- NbHfAgO₅ (C2/c): HISS (remark: without LO-TO splitting) highest phonon wavenumber at q = 0 (without LO–TO splitting) 958 1/cm
- AgScSSe (Cm): r2SCAN hole conductivity effective mass (directional harmonic mean) 0.342 m₀